Calculated properties

Formula; Symmetry; System; Method; Remark; Result
unsupported 5-cation-layer ZrO₂ (1̄11) slab cleaved from the monoclinic P21/c phase; -; double-sided HCl adsorption, 3 per side per 44 Å² cell; PBEsol on r²SCAN+rVV10 geometries; not checked against measurements; "E_surf (mean of both faces, relative to the crystal and free HCl at 0 K) -0.3 J m-2; formation energy relative to monoclinic P21/c bulk and gas-phase HCl at 0 K -95.4 meV per cation; adsorption energy per HCl relative to the bare film (negative if favorable) -1.317 eV"
OH-covered (0001) face of α-Al₂O₃ bearing 15.3 bridging OH groups per square nanometre; -; ordered monolayer of the silanetriol C4H12O3Si (O-H* + R-Si(OH)3 → O-Si(OH)2R* + H2O, R = butyl), molecular coverage 3.41 nm⁻², 2 per periodic cell; BEEF-vdW on rev-vdW-DF2 geometries; "not checked against measurements; the silanes aren't cross-linked"; energy change per molecule on reaction of the gas with the uncoated surface (negative if energy is released) -0.23 eV
amorphous InGaZnO4 of low density (4.75 g/cm³); -; O atom (neighbours Ga at 1.83 Å (which has 4 O), Ga at 1.84 Å (4 O), Zn at 1.99 Å (4 O)), defect-free, quenched sample 1; HSE06 ΔSCF on r²SCAN geometries; "not checked against measurements; a learned potential made the glass"; O 1s core-level binding energy shift relative to the O average in the defect-free film 0.55 eV
near-interface regular Zn–O bond, a-HfO₂ on a-InGa₃Zn₂O₈; -; 0.3 Å into the amorphous HfO2 from interface 1, total charge 0, reaction: Zn-O + H2O → Zn-OH + H-O; r²SCAN+rVV10; "one path at one site in one model; not checked against measurements"; "activation energy of the forward reaction 1.08 eV; reverse barrier 0.76 eV; reaction energy, ΔE 0.32 eV"
Ag migration along the Σ9 (221)[11̄0] symmetrical tilt grain boundary in fcc Au; -; -; RPBE; the same calculation in r2SCAN missed its lab check; "relative energy of substitutional Ag, referenced to the most stable Ag state there 0.00 eV; energy of the Ag_Au–V_Au pair relative to the most stable Ag state there 0.25 eV; relative energy of the Ag interstitial or interstitialcy, referenced to the most stable Ag state there 0.72 eV"
Mo3Si; Pm-3n; interstitial F, another low site, F next to 1 Si and 3 Mo, 1.35 Å from the nearest ideal Si site; DFT (r2SCAN); -; "smallest ħω of the three localized F modes in a rigid host lattice 45 meV; F LVM energy (middle of 3 modes, fixed host) 45 meV; highest F vibrational frequency ħω in the rigid-lattice approximation 50 meV"
otherwise clean 2×1 Si₀.₇₅Ge₀.₂₅(001); -; reaction Cl* + H* → HCl(g) (recombinative desorption) at neighbouring atoms of two dimers in one row (Si-Cl and Si-H), cell cross-section 2.41 nm² parallel to the surface; r²SCAN+rVV10; one random arrangement of the alloy; zero-point energy correction to the reaction energy to the separated products -0.08 eV
F⁻-induced Si–Si bond scission in the silicon model cluster SiHF₂–SiH₃ in water; -; with 3 extra explicit water molecules and 1 M etchant, via an associative route; ωB97M-V/SMD//B3LYP-D4; this method missed its lab check; "overall free-energy barrier ΔG‡ (25 °C, largest climb from the reactants or any earlier minimum) 65.7 kJ/mol; log10 of the pseudo-first-order Eyring rate constant per bond in s⁻¹ at 25 °C and 1 mol/L etchant 1.3; dilute-limit log k at 25 °C (k = second-order Eyring rate constant per bond in M⁻¹ s⁻¹) 3.8"
Si(100)-(2×1):Cl with one Cl on each dimer atom; -; "etch step (*Si)2SiCl2 + HCl(g) → (*Si)SiCl3 + *SiH (HCl breaking the Si-Si back bond; once the site has reacted with 1 Cl2), simulation cell with a 1.18 nm² cross-section parallel to the surface"; RPBE//r²SCAN+rVV10; "not checked against measurements; includes the strain of a crowded layer"; "adsorption energy of the reactant in the initial state, negative when bound 0.08 eV; energy of reaction, separated reactants to product -0.37 eV"
bare Mo(110); -; "HfCl4 adsorbed on a full inhibitor layer of butanal (bound by butanal → C4H7O* + ½ H2; 5.9 per nm²), less one molecule per cell,, 1.54 nm² cell"; transition-state theory on r²SCAN+rVV10; "not checked against measurements; the adsorbed precursor has a lower state, perhaps behind a barrier; with estimated vibrations"; common logarithm of k_des in s⁻¹ for the molecularly adsorbed species leaving intact at 150 °C 12.5
Ti(C₆H₆)₂/Si₂H₆ thermal ALD process for TiSi₂ on Si-terminated TiSi₂(111) (C54 phase); -; doses: 10 Pa for 2 s then 100 Pa for 10 s, with 5 s purges; a mean-field microkinetic model on rev-vdW-DF2 (worse than guessing on published processes); "this model missed its lab check; the model has no sink for the precursor's carbon, so any that stays limits growth; saturation is unsure, as dense layers rebuild the surface; no growth of TiSi2, with solid SiC favoured; that may be false, as this functional puts deposition too far uphill; not yet steady"; "net Si atom uptake per ALD cycle at 200 °C 0.019 atoms/nm²; net Ti atom uptake per ALD cycle at 200 °C 0.0097 atoms/nm²"
amorphous SiO₂ surface bearing 1.4 free OH groups per square nanometer; -; etch step (*O)3Si(OH) + HF(g) + H2O(g) → (*O)3SiF + H2O(g) + H2O(g) (HF replacing OH, with H2O as the proton's relay), at the silicon atom originally bound to oxygen at 1.62, 1.64, 1.64 and 1.66 Å, with the 1.62 Å bond being cleaved, 1.45 nm² slab model; transition-state theory on rev-vdW-DF2//r²SCAN+rVV10; "r2SCAN+rVV10 missed its lab check on barriers; a lower adsorbed state, with the proton already passed, may exist; one patch of a glass that a learned potential made; one site of one small amorphous model; other bonds change too; the products lie above the transition state; the surface is metastable, as it has a lower form"; "log10 of the rate constant in s⁻¹ for reaction from the adsorbed state at 25 °C 1.8; log10 of the rate constant in s⁻¹ for reaction from the adsorbed state at 250 °C 6.1; log10 of the rate constant in s⁻¹ for reaction from the adsorbed state at 600 °C 8.2"